Calculated properties

NbAcLiN₃ (C2/c, no. 15); r2SCAN shifted to the HSE06 gap; refractive index at 589 nm nearly normal to the bc plane 2.84; b-axis refractive index at 589 nm 3.06; refractive index at 589 nm at 7° to the c axis 3.26